DFT results

Task: estimate the r²SCAN with semicore states result for an O atom (bonded to 1 In and 2 Ga at 1.81 to 2.23 Å) in amorphous In-Ga-Zn oxide (In:Ga:Zn = 2:2:1) (defect-free, quenched sample 8) (remark: such values missed their lab check; a learned potential made the glass).
Answer: quadrupole coupling C_Q of ¹⁷O -4.97 MHz

Q: What does LAK on r²SCAN geometries give for an O atom (bonded to 1 In, 1 Ga and 2 Zn; 3.80 Å from the defect) at interstitial H (charge +1; as a hydroxyl; nearest metals Zn at 2.3 Å, In at 2.5 Å, Zn at 2.6 Å, Ga at 2.6 Å and Zn at 2.8 Å) in amorphous-phase InGaZnO4 (remark: such values missed their lab check; a learned potential made the glass)?
A: The quadrupole coupling C_Q of ¹⁷O is 1.36 MHz.

Q: What does HSE06 on r²SCAN geometries give for an O atom (bonded to 2 In and 2 Ga; 3.35 Å from the defect) at interstitial H (charge +1; as a hydroxyl; nearest metals In at 2.7 Å, In at 2.7 Å, In at 2.7 Å, Ga at 3.0 Å and In at 3.3 Å) in a-InGaO (In:Ga = 1:1) (remark: such values missed their lab check; a learned potential made the glass)?
A: The quadrupole coupling C_Q of ¹⁷O is -1.17 MHz.

Task: estimate the HSE06 on r²SCAN geometries result for an O atom (bonded to 2 Ga and 1 Zn; 2.93 Å from the defect) at interstitial H (charge -1; as H on metal; nearest metals Ga at 1.6 Å, Ga at 2.5 Å, Ga at 2.8 Å, Ga at 3.0 Å and Ga at 3.3 Å) in a-GaZnO (Ga:Zn = 5:1) (remark: such values missed their lab check; a learned potential made the glass; usually not the lowest form at this charge).
Answer: quadrupole coupling C_Q of ¹⁷O 4.25 MHz

Q: What does LAK on r²SCAN geometries give for an O atom (bonded to 2 In and 2 Zn at 1.95 to 2.17 Å) in amorphous oxide with a metal composition of In:Ga:Zn = 5:1:3 (pristine structure from quench run 2) (remark: such values missed their lab check; a learned potential made the glass)?
A: The quadrupole coupling C_Q of ¹⁷O is -1.74 MHz.

Q: What does r2SCAN meta-GGA give for an O atom (bonded to 1 Ga and 2 Zn; 3.49 Å from the defect) at interstitial H (charge +1; as a hydroxyl; nearest metals Zn at 2.3 Å, Zn at 2.4 Å, Zn at 2.5 Å, Zn at 2.6 Å and In at 2.7 Å) in amorphous oxide with a metal composition of In:Ga:Zn = 1:1:4 (remark: such values missed their lab check; a learned potential made the glass)?
A: The quadrupole coupling C_Q of ¹⁷O is 5.24 MHz and the field-gradient asymmetry η is 0.55.

Task: estimate the r2SCAN meta-GGA result for an O atom (bonded to 1 In, 1 Ga and 1 Zn; 3.94 Å from the defect) at interstitial H (charge -1; as a hydroxyl; nearest metals Zn at 2.3 Å, Zn at 2.4 Å, Ga at 2.5 Å, In at 2.7 Å and In at 3.0 Å) in amorphous oxide with a metal composition of In:Ga:Zn = 1:2:1 (remark: such values missed their lab check; a learned potential made the glass; metals trap two of the electrons, and in HSE06 such forms are almost never as stable as charge +1).
Answer: quadrupole coupling C_Q of ¹⁷O 4.18 MHz and field-gradient asymmetry η 0.54

Task: estimate the r2SCAN meta-GGA result for an O atom (bonded to 4 In; 3.14 Å from the defect) at an O vacancy holding two H (charge +2; as one H on metal and a hydroxyl; the missing O was bonded to 4 In; nearest metals In at 2.1 Å, In at 2.2 Å, In at 2.3 Å, In at 2.3 Å and In at 3.4 Å) in amorphous oxide with a metal composition of In:Ga:Zn = 10:1:1 (remark: such values missed their lab check; a learned potential made the glass; the sign means little, as η is near 1).
Answer: quadrupole coupling C_Q of ¹⁷O -1.50 MHz and field-gradient asymmetry η 0.98

Q: What does LAK on r²SCAN geometries give for an O atom (bonded to 1 Ga and 2 Zn at 1.83 to 1.94 Å) in amorphous In-Ga-Zn oxide (In:Ga:Zn = 1:3:6) (defect-free, quenched sample 1) (remark: such values missed their lab check; a learned potential made the glass; the sign means little, as η is near 1)?
A: The quadrupole coupling C_Q of ¹⁷O is -4.31 MHz.

Task: estimate the HSE06 on r²SCAN geometries result for an O atom (bonded to 1 In, 1 Ga and 2 Zn; 2.45 Å from the defect) at an O vacancy holding one H (charge -1; as H on metal; the missing O was bonded to 3 Ga and 1 Zn; nearest metals Ga at 2.0 Å, Ga at 2.2 Å, Ga at 2.4 Å, Zn at 2.4 Å and Ga at 3.0 Å) in amorphous In-Ga-Zn oxide (In:Ga:Zn = 1:3:2) (remark: such values missed their lab check; a learned potential made the glass; it may ionize in a larger cell; metals trap two of the electrons, and in HSE06 such forms are almost never as stable as charge +1; includes a lasting rearrangement of the glass).
Answer: quadrupole coupling C_Q of ¹⁷O 1.51 MHz

Task: estimate the HSE06 on r²SCAN geometries result for an O atom (bonded to 4 In; 2.95 Å from the defect) (the higher in coupling of 2 such) at interstitial H (charge -1; as H on metal; nearest metals In at 1.8 Å, In at 1.9 Å, In at 2.8 Å, In at 2.9 Å and In at 3.5 Å) in amorphous In2O3 (remark: such values missed their lab check; a learned potential made the glass; usually not the lowest form at this charge).
Answer: quadrupole coupling C_Q of ¹⁷O -1.82 MHz

Q: What does HSE06 on r²SCAN geometries give for an O atom (bonded to 4 In; 3.83 Å from the defect) at an O vacancy (charge 0; the missing O was bonded to 3 In and 1 Zn; nearest metals Zn at 1.9 Å, In at 2.1 Å, In at 2.2 Å, In at 2.7 Å and Zn at 3.3 Å) in a-InZnO (In:Zn = 1:1) (remark: such values missed their lab check; a learned potential made the glass; the structure isn't a minimum in HSE06; it may ionize in a larger cell)?
A: The quadrupole coupling C_Q of ¹⁷O is -2.02 MHz.

Task: estimate the HSE06 on r²SCAN geometries result for an O atom (bonded to 3 In and 1 Zn; 3.35 Å from the defect) at an O vacancy (charge 0; the missing O was bonded to 2 In and 2 Ga; nearest metals Ga at 1.5 Å, Ga at 1.7 Å, In at 2.3 Å, In at 2.4 Å and Ga at 3.4 Å) in amorphous oxide with a metal composition of In:Ga:Zn = 4:1:1 (remark: such values missed their lab check; a learned potential made the glass; the structure isn't a minimum in HSE06).
Answer: quadrupole coupling C_Q of ¹⁷O -2.44 MHz

Task: estimate the r2SCAN meta-GGA result for an O atom (bonded to 2 In, 1 Ga and 1 Zn; 2.53 Å from the defect) at an O vacancy holding one H (charge +1; as H on metal; the missing O was bonded to 2 In, 1 Ga and 1 Zn; nearest metals In at 2.0 Å, In at 2.2 Å, Ga at 2.3 Å, Zn at 2.9 Å and Ga at 3.3 Å) in amorphous oxide with a metal composition of In:Ga:Zn = 3:1:2 (remark: such values missed their lab check; a learned potential made the glass).
Answer: quadrupole coupling C_Q of ¹⁷O -2.12 MHz and field-gradient asymmetry η 0.22

Task: estimate the r2SCAN meta-GGA result for an O atom (bonded to 1 Ga and 2 Zn; 3.20 Å from the defect) at an O vacancy (charge 0; the missing O was bonded to 1 In, 1 Ga and 2 Zn; nearest metals Ga at 1.7 Å, Zn at 1.7 Å, In at 1.8 Å, Zn at 2.3 Å and In at 3.4 Å) in amorphous oxide with a metal composition of In:Ga:Zn = 1:1:2 (remark: such values missed their lab check; a learned potential made the glass).
Answer: quadrupole coupling C_Q of ¹⁷O 4.26 MHz and field-gradient asymmetry η 0.74

Q: What does r2SCAN meta-GGA give for an O atom (bonded to 3 In and 1 Zn; 3.19 Å from the defect) at an O vacancy holding one H (charge -1; as H on metal; the missing O was bonded to 1 Ga and 2 Zn; nearest metals Zn at 1.6 Å, Ga at 1.6 Å, Zn at 2.2 Å, Zn at 2.6 Å and In at 3.3 Å) in amorphous In-Ga-Zn oxide (In:Ga:Zn = 2:1:1) (remark: such values missed their lab check; a learned potential made the glass; the structure isn't a minimum in HSE06; it may ionize in a larger cell; metals trap two of the electrons, and in HSE06 such forms are almost never as stable as charge +1)?
A: The quadrupole coupling C_Q of ¹⁷O is 4.79 MHz and the field-gradient asymmetry η is 0.40.

Q: What does r²SCAN with semicore states give for an O atom (bonded to 3 Ga at 1.81 to 1.92 Å) in amorphous Ga2O3 (defect-free, quenched sample 4) (remark: such values missed their lab check; a learned potential made the glass)?
A: The quadrupole coupling C_Q of ¹⁷O is 6.02 MHz.

Task: estimate the r2SCAN meta-GGA result for an O atom (bonded to 4 In; 3.41 Å from the defect) at an O vacancy (charge 0; the missing O was bonded to 2 In and 1 Ga; nearest metals In at 1.5 Å, In at 1.8 Å, Ga at 1.9 Å, Ga at 3.5 Å and In at 3.6 Å) in a-InGaO (In:Ga = 2:1) (remark: such values missed their lab check; a learned potential made the glass).
Answer: quadrupole coupling C_Q of ¹⁷O 2.34 MHz and field-gradient asymmetry η 0.39

Q: What does LAK on r²SCAN geometries give for an O atom (bonded to 2 In and 2 Zn; 3.08 Å from the defect) at an O vacancy (charge +2; the missing O was bonded to 1 In, 1 Ga and 1 Zn; nearest metals Zn at 2.1 Å, Ga at 2.4 Å, In at 2.5 Å, In at 3.0 Å and Zn at 3.0 Å) in amorphous oxide with a metal composition of In:Ga:Zn = 4:2:3 (remark: such values missed their lab check; a learned potential made the glass; the sign means little, as η is near 1)?
A: The quadrupole coupling C_Q of ¹⁷O is -2.72 MHz.

Task: estimate the r2SCAN meta-GGA result for an O atom (bonded to 1 Ga and 2 Zn; 3.81 Å from the defect) at an O vacancy (charge +2; the missing O was bonded to 4 Zn; nearest metals Zn at 2.1 Å, Zn at 2.4 Å, Zn at 2.5 Å, Zn at 2.9 Å and Ga at 3.0 Å) in amorphous Ga-Zn oxide (Ga:Zn = 1:2) (remark: such values missed their lab check; a learned potential made the glass; includes a lasting rearrangement of the glass).
Answer: quadrupole coupling C_Q of ¹⁷O 5.24 MHz and field-gradient asymmetry η 0.87

Task: estimate the r2SCAN meta-GGA result for an O atom (bonded to 4 Zn at 1.90 to 2.03 Å) in amorphous Ga-Zn oxide (Ga:Zn = 1:5) (defect-free, quenched sample 1) (remark: such values missed their lab check; a learned potential made the glass; the sign means little, as η is near 1).
Answer: quadrupole coupling C_Q of ¹⁷O -1.83 MHz and field-gradient asymmetry η 0.97

Q: What does HSE06 on r²SCAN geometries give for an O atom (bonded to 3 Ga; 2.64 Å from the defect) at an O vacancy holding two H (charge 0; as two H on metals; the missing O was bonded to 1 In and 2 Ga; nearest metals Ga at 1.8 Å, In at 2.2 Å, Ga at 2.5 Å, Ga at 2.9 Å and Ga at 3.5 Å) in a-InGaO (In:Ga = 3:1) (remark: such values missed their lab check; a learned potential made the glass)?
A: The quadrupole coupling C_Q of ¹⁷O is 6.35 MHz.

Q: What does LAK on r²SCAN geometries give for an O atom (bonded to 2 In and 1 Ga; 2.68 Å from the defect) at interstitial H (charge -1; as H on metal; nearest metals Ga at 1.5 Å, In at 3.0 Å, In at 3.0 Å, Ga at 3.1 Å and Ga at 3.2 Å) in amorphous In-Ga oxide (In:Ga = 1:2) (remark: such values missed their lab check; a learned potential made the glass; usually not the lowest form at this charge)?
A: The quadrupole coupling C_Q of ¹⁷O is 5.23 MHz.